DFT results

[DFT-PBEsol] CuScY, slab model of the (110) surface, ~12 Å thick, indexed on the ordered crystal's axes, outermost Cu replaced by Ag: work function Φ = 3.28 eV
[HISS] (10-11)-oriented Hg surface (P6_3/mmc, No. 194), 10.0-Å-thick slab: work function Φ = 4.20 eV; vs measured: Hg (solid, R-3m): work function = 4.49 eV
[DFT-r2SCAN] Fe5Ir (P4/mmm), (110) surface, 7.9 Å film: work function Φ = 4.93 eV
[HISS] (100)-oriented InMg6Ba2 surface (C2/m, No. 12), 5.3-Å-thick slab: work function Φ = 2.70 eV
[r²SCAN+SOC] (110)-oriented RhIrGe4 surface (I4_1/amd, No. 141), 6.2-Å-thick slab: work function Φ = 4.66 eV
[DFT-HSE06] (001)-oriented V2Ti3N4 surface (C2/m, No. 12), 6.2-Å-thick slab: work function Φ = 3.90 eV
[DFT-HSE06] (100)-oriented AgW7 surface (Cmmm, No. 65), 7.9-Å-thick slab: work function Φ = 4.17 eV
[BLYP] (010)-oriented In2Mg2Ca3 surface (Immm, No. 71), 10.0-Å-thick slab: work function Φ = 2.36 eV
[DFT-PBEsol] (10-11)-oriented Co6LiGe6 surface (P6/mmm, No. 191), 3.7-Å-thick slab: work function Φ = 4.68 eV
[DFT-HSE06] Co2Ir3W, slab model of the (110) surface, ~8 Å thick, indexed on the ordered crystal's axes, outermost Co replaced by Ni (remark: doubtful): work function Φ = 4.78 eV
[BEEF-vdW] ZrNb2Mo2 (Cmcm), (001) surface, 4.7 Å film: work function Φ = 4.43 eV
[DFT-PBEsol] (11-20)-oriented InSbSe2 surface (R-3m, No. 166), 14.6-Å-thick slab: work function Φ = 4.17 eV
[DFT-r2SCAN] Ba2Sr3Pd (Immm), (100) surface, 11.0 Å film: work function Φ = 2.49 eV
[r²SCAN+SOC] (100)-oriented AlPt5 surface (C2/m, No. 12), 11.5-Å-thick slab: work function Φ = 5.34 eV
[DFT-PBEsol] (100)-oriented PdMgSr surface (Pnma, No. 62), 11.3-Å-thick slab: work function Φ = 3.75 eV
[DFT-PBEsol] (010)-oriented ZrHfGe2 surface (Pmc2_1, No. 26), 5.3-Å-thick slab: work function Φ = 4.04 eV
[DFT-r2SCAN] Ti4InSbN2 (P-6m2), (11-20) surface, 4.7 Å film: work function Φ = 3.85 eV
[DFT-PBEsol] (001)-oriented Sn6Ni4Ca surface (I-42m, No. 121), 9.4-Å-thick slab: work function Φ = 4.50 eV
[DFT-HSE06] HfGe, slab model of the (001) surface, ~10 Å thick: work function Φ = 3.53 eV
[DFT (LDA)] Sc3Ni2Ga (P4/mmm), (110) surface, 11.2 Å film: work function Φ = 3.80 eV
[r²SCAN+rVV10] SrPdSi (P213), (001) surface, 6.5 Å film: work function Φ = 3.37 eV
[vdW-DF-cx] Mn3Ga2Al2, (100) film, about 8 Å thick (on the ordered crystal's own axes), with Sn for the outermost Al: work function Φ = 4.59 eV
[DFT-PBEsol] Hf2VPt (P4/mmm), (110) surface, 6.9 Å film (remark: doubtful): work function Φ = 4.19 eV
[DFT-HSE06] (311)-oriented WTa surface (Fd-3m, No. 227), 5.8-Å-thick slab: work function Φ = 3.95 eV